Calculated properties

According to DFT-LDA, Mn2AgAuCu2Al2 (space group #115) has a net moment of 0.9 μB/atom.

At the GGA-PBEsol level, the (10-11) surface of Co3Ge2 (space group #166) (4.2 Å thick layer) (remark: doubtful) shows a net moment of 0.7 μB/atom.

At the HSE03 level, the (110) surface of Mn3Pt2Ni5 (space group #47) (4.2 Å thick layer) shows a net moment of 1.8 μB/atom.

At the r²SCAN level, the (100) surface of YFe2BSi (space group #107) (5.6 Å thick layer) shows a net moment of 0.8 μB/atom.